Within N12, the Al3 In2 N5 (100) surface [No. 5] (t_film = 7.3 Å) (remark: doubtful: it includes the strain energy of another functional's geometry) is found to have a γ_surf of 2.51 J m⁻².

Within HSE06 hybrid DFT, the La2 Se3 (010) surface [No. 11] (t_film = 10.6 Å) is found to have a γ_surf of 0.67 J m⁻².

Within r2SCAN meta-GGA, the Cu2 In2 Sn1 (001) surface [No. 15] (t_film = 5.7 Å) is found to have a γ_surf of 0.59 J m⁻².

Within DFT (PBEsol), the Au8 Cu1 (001) surface [No. 139] (t_film = 7.9 Å) is found to have a γ_surf of 1.28 J m⁻².

Within DFT (PBEsol), the Mg5 Zn1 (11-20) surface [No. 187] (t_film = 9.4 Å) is found to have a γ_surf of 0.77 J m⁻².

The (010) surface of MgPd3P [P21/m] (3.9 Å film) was studied in r2SCAN+rVV10, where its γ_surf equals 1.21 J m⁻².

Within PET-MAD-S 1.6 (machine-learned potential), the (100) surface of SrPdAuAs2 [P4/nmm] (6.7 Å film) is found to have a γ_surf of 0.68 J m⁻².

Within DFT (PBEsol), the (100) surface of CdZnSSe [Pmn21] (14.2 Å film) is found to have a γ_surf of 0.37 J m⁻².

The (010) surface of Y2S2Se [Immm] (10.7 Å film) was studied in HSE06 hybrid DFT, where its γ_surf equals 0.43 J m⁻².

Within DFT (PBEsol), the (010) surface of Ti6VRh5 [Cmmm] (6.4 Å film) is found to have a γ_surf of 2.08 J m⁻².

Within HSE06 hybrid DFT, the Cu1 In1 Mg1 Te3 (010) surface [No. 8] (t_film = 4.4 Å) is found to have a γ_surf of 0.25 J m⁻².

the Ca8 N4 P1 (001) surface [No. 216] (t_film = 15.7 Å) was studied in HSE06 hybrid DFT (remark: doubtful: it includes the strain energy of another functional's geometry), where its γ_surf equals 0.43 J m⁻².

Within SevenNet-l3i5 (machine-learned potential), the C2 Hf1 N3 Ti4 (110) surface [No. 107] (t_film = 8.6 Å) is found to have a γ_surf of 1.55 J m⁻².

Within DFT (PBEsol), the Bi1 Co1 Cu1 In1 (010) surface [No. 26] (t_film = 16.4 Å) is found to have a γ_surf of 0.59 J m⁻².

the Hg2 La1 (11-20) surface [No. 191] (t_film = 7.5 Å) was studied in PET-OMAD-S (machine-learned potential), where its γ_surf equals 0.84 J m⁻².

Within HSE06 hybrid DFT, the Ir4 Nb5 Pd1 (110) surface [No. 123] (t_film = 8.0 Å) (remark: doubtful: it includes the strain energy of another functional's geometry) is found to have a γ_surf of 2.79 J m⁻².

the Ag5 Br1 F4 (100) surface [No. 87] (t_film = 11.7 Å) was studied in DFT (PBEsol), where its γ_surf equals 0.30 J m⁻².

Within DFT-LDA, the C1 O2 Zr6 (10-10) surface [No. 162] (t_film = 19.5 Å) (remark: doubtful: it includes the strain energy of another functional's geometry) is found to have a γ_surf of 1.85 J m⁻².

The (100) surface of Ni7Al [I4/mmm] (7.0 Å film) was studied in r2SCAN+rVV10 (remark: doubtful: it includes the strain energy of another functional's geometry), where its γ_surf equals 2.83 J m⁻².

Within r2SCAN meta-GGA, the (11-20) surface of RbMgSbBr6 [P312] (14.1 Å film) is found to have a γ_surf of 0.14 J m⁻².

Within WC, the Au2 La3 Si4 (001) surface [No. 12] (t_film = 8.3 Å) (remark: doubtful: it includes the strain energy of another functional's geometry) is found to have a γ_surf of 1.18 J m⁻².

The (110) surface of Mg3TaPd4 [P4/mmm] (10.3 Å film) was studied in MACE-MPA-0 (machine-learned potential), where its γ_surf equals 1.33 J m⁻².

Within SG4, the Al5 Ni2 Zr1 (100) surface [No. 139] (t_film = 6.0 Å) (remark: doubtful: it includes the strain energy of another functional's geometry) is found to have a γ_surf of 2.01 J m⁻².

the Cl6 Hg1 K2 Mn1 (110) surface [No. 2] (t_film = 3.6 Å) was studied in HISS (remark: not the ground state; doubtful: it includes the strain energy of another functional's geometry), where its γ_surf equals 0.13 J m⁻².

Within SOGGA, the (100) surface of CuInS2 [Pnma] (6.4 Å film) (remark: doubtful: it includes the strain energy of another functional's geometry) is found to have a γ_surf of 0.44 J m⁻².

Within SCAN+rVV10, the As3 In5 Sb2 (001) surface [No. 12] (t_film = 13.1 Å) (remark: doubtful: it includes the strain energy of another functional's geometry) is found to have a γ_surf of 0.50 J m⁻².

the Ag1 Al3 Ti2 (010) surface [No. 65] (t_film = 12.4 Å) was studied in HSE06 hybrid DFT (remark: doubtful: it includes the strain energy of another functional's geometry), where its γ_surf equals 2.04 J m⁻².

The (10-10) surface of SrIn5 [P6/mmm] (9.0 Å film) was studied in BLYP (remark: doubtful: it includes the strain energy of another functional's geometry), where its γ_surf equals 0.26 J m⁻².

Within r2SCAN meta-GGA, the B1 Co1 Ni2 (110) surface [No. 63] (t_film = 10.3 Å) (remark: doubtful: it includes the strain energy of another functional's geometry) is found to have a γ_surf of 2.56 J m⁻².

the Ge1 Mg1 Mn1 (100) surface [No. 129] (t_film = 9.6 Å) was studied in DFT (PBEsol), where its γ_surf equals 1.54 J m⁻².

Within SG4, the (010) surface of Ti2NiAs [P21/m] (3.6 Å film) (remark: doubtful: it includes the strain energy of another functional's geometry) is found to have a γ_surf of 2.13 J m⁻².

Within HSEsol, the Ag1 In2 Sc3 (10-10) surface [No. 164] (t_film = 4.3 Å) (remark: doubtful: it includes the strain energy of another functional's geometry) is found to have a γ_surf of 1.38 J m⁻².